Simulation summary

When trigonal HfZrBiP (#164) is calculated with r²SCAN, the states at the Fermi level is 0.25 per eV per atom.
We ran r²SCAN on tetragonal LiLa2Pt4Si3 (#115) and found that its width of hyperbolic range is 0.00 eV and its mean interband ε2 from 800 to 2500 nm is 32.
We ran r²SCAN on Y2AgAu3 (P4mm) (remark: metallic, and in good metals electrons carry most of the heat) and found that its bulk over shear modulus is 2.76, its longitudinal sound speed is 3.57 km/s, its transverse sound speed is 1.76 km/s, its mean sound speed is 1.98 km/s, its Debye temperature is 214 K and its minimum lattice thermal conductivity is 0.52 W/(m K).
We ran r²SCAN on tetragonal PuRhIrGe2 (#119) and found that its mean Bader basin volume (Pu) is 20.7 Å³, its mean Bader basin volume (Rh) is 17.5 Å³, its mean Bader basin volume (Ir) is 20.4 Å³ and its mean Bader basin volume (Ge) is 15.5 Å³.
When monoclinic TeSe2 (#4) is calculated with r2SCAN+rVV10, the shear modulus is 7.2 GPa, the Young's modulus is 18.9 GPa, the Poisson ratio is 0.32, the density is 5.07 g/cm³, the hydrostatic bulk modulus is 15.3 GPa and the universal anisotropy index is 2.6.
When trigonal InGaPaCl6 (#163) is calculated with r2SCAN+rVV10 shifted to the HSE06 gap, the onset of direct absorption at 1 per μm is 4.66 eV, the calculated onset above band gap is 1.29 eV, the onset of direct absorption at 10 per μm is 5.24 eV, the direct absorption at 589 nm is 0.00 per μm and the efficiency of an ideal solar cell 0.5 μm thick by direct absorption is 0.3 %.
When tetragonal ScRhIn2 (#139) is calculated with r²SCAN, the formation energy is -0.63 eV/atom.
When orthorhombic ScRhP (#62) is calculated with r²SCAN, the reflectance (450 nm) is 47 %, the reflectance (550 nm) is 43 %, the reflectance (633 nm) is 48 % and the reflectance (650 nm) is 49 %.
We ran r2SCAN+rVV10 on C28H36S2 (P-1) and found that its electrons per atom (filled shells, C 2p) is 3.2, its band centre from the valence band top (filled shells, C 2p) is -5.40 eV, its electrons per atom (filled shells, H 1s) is 0.7, its band centre from the valence band top (filled shells, H 1s) is -5.31 eV, its electrons per atom (filled shells, S 3p) is 3.9 and its band centre from the valence band top (filled shells, S 3p) is -3.72 eV.
When cubic Rb2HgMnCl6 (#225) is calculated with r2SCAN+U+rVV10, the electron density of states mass is 0.31 m_e, the effective density of conduction states at 300 K is 4.4e+18 per cm³, the distance to the next conduction band of its spin is 1.42 eV, the hole mass is 0.57 m_e, the hole density of states mass is 1.4 m_e and the effective density of valence states at 300 K is 3.9e+19 per cm³.
When rhombohedral Sc4HfAl2 (#166) is calculated with r²SCAN, the mean Bader basin volume (Sc) is 15.3 Å³, the mean Bader basin volume (Hf) is 23.7 Å³ and the mean Bader basin volume (Al) is 32.5 Å³.
When monoclinic Sc2Co2Ge (#15) is calculated with r²SCAN, the elastic constant (C44) is 46.9 GPa, the elastic constant (C55) is 55.3 GPa, the elastic constant (C66) is 63.9 GPa, the elastic constant (C15) is -20.1 GPa, the elastic constant (C25) is 9.0 GPa and the elastic constant (C35) is -8.0 GPa.
When monoclinic MnRh2Zn6 (#12) is calculated with r²SCAN, the nearest neighbours (Zn–Zn) is 2.58 Å, the nearest neighbours (Rh–Zn) is 2.63 Å and the nearest neighbours (Mn–Zn) is 2.65 Å.
When orthorhombic Au4In3Ga4 (#71) is calculated with r²SCAN, the interband ε2 (0.5 eV) is 111, the interband ε2 (0.75 eV) is 99, the interband ε2 (1 eV) is 76, the interband ε2 (1.25 eV) is 55, the interband ε2 (1.5 eV) is 39 and the interband ε2 (2 eV) is 23.
When rhombohedral Rb2Pt(OH)6 (#148) is calculated with r²SCAN, the nearest neighbours (O–H) is 0.97 Å, the nearest neighbours (Pt–O) is 2.03 Å and the nearest neighbours (Rb–O) is 2.86 Å.
We ran r²SCAN on orthorhombic CaPtSi (#62) and found that its nearest neighbours (Pt–Si) is 2.50 Å and its nearest neighbours (Ca–Pt) is 2.97 Å.
We ran r²SCAN on monoclinic Ca3CuAg (#11) and found that its colour CIELAB (L*) is 88, its colour CIELAB (a*) is -1, its colour CIELAB (b*) is 10 and its colour CIELAB (C*) is 10.
We ran r2SCAN+rVV10 on triclinic C11H9F2N5OS (#2) and found that its nearest neighbours (H–N) is 1.02 Å, its nearest neighbours (C–H) is 1.08 Å, its nearest neighbours (C–O) is 1.24 Å, its nearest neighbours (C–N) is 1.30 Å, its nearest neighbours (N–N) is 1.30 Å and its nearest neighbours (C–F) is 1.35 Å.
When triclinic C10H11Cl2N3Pd (#2) is calculated with r2SCAN+rVV10, the mean electron effective mass is 12.00 m_e.
When tetragonal YSc3Ir4 (#123) is calculated with r²SCAN, the calculated band gap is 0.00 eV.
We ran r2SCAN+rVV10 on Rb8OBr3Cl3 (R-3m) and found that its electron mass (in the ab plane) is 0.52 m_e and its electron mass (along c) is 0.54 m_e.
When monoclinic Mg4GaSn (#12) is calculated with r²SCAN, the states at the Fermi level is 0.40 per eV per atom.
We ran r²SCAN on ZrNi4Al2 (P21/m) and found that its interband ε2 (0.5 eV) is 68, its interband ε2 (0.75 eV) is 46, its interband ε2 (1 eV) is 36, its interband ε2 (1.25 eV) is 31, its interband ε2 (1.5 eV) is 24 and its interband ε2 (2 eV) is 19.
When rhombohedral MgPt2Zn2Ga2 (#166) is calculated with r²SCAN, the mean Bader basin volume (Mg) is 5.4 Å³, the mean Bader basin volume (Pt) is 24.3 Å³, the mean Bader basin volume (Zn) is 13.7 Å³ and the mean Bader basin volume (Ga) is 14.9 Å³.
We ran HSE on monoclinic BaGeO2(OH)2 (#9) and found that its calculated least direct gap is 5.90 eV and its calculated band gap with spin-orbit coupling is 5.86 eV.
We ran r2SCAN+U on tetragonal Cs2UOBr5 (#107) and found that its field gradient Vzz (Cs) is 1.64 ×10²¹ V/m², its field gradient's asymmetry (Cs) is 0.29, its quadrupole coupling size (Cs) is 0.136 MHz, its highest NQR line (Cs) is 0.029 MHz, its field gradient Vzz (O) is -0.184 ×10²¹ V/m² and its field gradient's asymmetry (O) is 0.00.
We ran r2SCAN+U on orthorhombic CuMg14NiO16 (#47) and found that its net magnetic moment is 0.00 μB/atom.
We ran r²SCAN on tetragonal Y2Sn3 (#83) and found that its nearest neighbours (Sn–Sn) is 3.01 Å and its nearest neighbours (Y–Sn) is 3.05 Å.
We ran r2SCAN+rVV10 on La4C2Se (R-3m) and found that its formation energy is -0.79 eV/atom.
When tetragonal Ni5Zn2As (#139) is calculated with r²SCAN, the interband ε2 (3 eV) is 9.0 and the interband ε2 (5 eV) is 8.1.
When monoclinic Y2NiFeO6 (#14) is calculated with r2SCAN+U, the bulk modulus is 184 GPa.
When triclinic C2H6BF4N5 (#2) is calculated with r2SCAN+rVV10, the mean Bader basin volume (C) is 4.5 Å³, the mean Bader basin volume (H) is 2.7 Å³, the mean Bader basin volume (B) is 1.0 Å³, the mean Bader basin volume (N) is 14.3 Å³ and the mean Bader basin volume (F) is 15.2 Å³.